With DFT (r2SCAN), we obtain for Na$_{2}$Ga(SO$_{4}$)F$_{3}$ (space group Pbcn) a density of 3.25 g/cm³, an energy above competing phases of -3 meV/atom and a cohesive energy of 4.32 eV/atom.
With DFT (PBEsol), we obtain for Y$_{2}$ScSi$_{2}$ (yttrium scandium silicide) (space group P4/mbm) a density of 4.30 g/cm³, an energy above competing phases of -9 meV/atom and a states at Fermi level of 0.82 per eV per atom.
Calculations on Cu$_{2}$O (copper oxide) (space group C2/m) with r2SCAN+U+rVV10 yield a density of 6.23 g/cm³. Experimentally, Cu2O (cuprite, Pn-3m) has a density of 6.1047 g/cm³ (299 K, X-ray density).
With r2SCAN+rVV10, we obtain for the Cs-Cu compound CsCu$_{7}$ (space group P$\bar{3}$m1) a density of 5.36 g/cm³, an energy above competing phases of 39 meV/atom, a cohesive energy of 3.67 eV/atom and a states at Fermi level of 0.38 per eV per atom.
Calculations on Cd$_{3}$(CO$_{3}$)$_{2}$ (space group P$\bar{1}$) with DFT (r2SCAN) yield a density of 4.86 g/cm³ and a cohesive energy of 4.49 eV/atom.
With r2SCAN+rVV10, we obtain for KBaPdTaO$_{6}$ (space group P6$_{3}$mc) a density of 7.05 g/cm³, an energy above competing phases of -6 meV/atom and a cohesive energy of 5.66 eV/atom.
With r2SCAN+rVV10, we obtain for RbScTe$_{2}$ (rubidium scandium telluride) (space group P$\bar{3}$m1) a density of 4.73 g/cm³, an energy above competing phases of 15 meV/atom and a cohesive energy of 3.97 eV/atom.
With DFT (r2SCAN), we obtain for Y3Pd8Si8 (space group P4/mmm) a density of 6.66 g/cm³, an energy above competing phases of 80 meV/atom, a cohesive energy of 5.14 eV/atom and a states at Fermi level of 0.51 per eV per atom.
Calculations on Cu3Au-type Zr$_{3}$In with DFT (r2SCAN) yield a density of 7.25 g/cm³, a cohesive energy of 5.17 eV/atom and a states at Fermi level of 0.705 per eV per atom.
With DFT (r2SCAN), we obtain for Ga$_{15}$RuON$_{15}$ (space group Cm) a density of 6.15 g/cm³, an energy above competing phases of 130 meV/atom and a cohesive energy of 4.43 eV/atom.
With DFT (r2SCAN), we obtain for Zr4C2O (space group C2/m) a density of 6.61 g/cm³, an energy above competing phases of 55 meV/atom, a cohesive energy of 7.26 eV/atom and a states at Fermi level of 0.35 per eV per atom.
With DFT (r2SCAN), we obtain for SrAgAsO$_{4}$ (space group Cmcm) a density of 5.22 g/cm³, an energy above competing phases of 37 meV/atom and a cohesive energy of 4.51 eV/atom.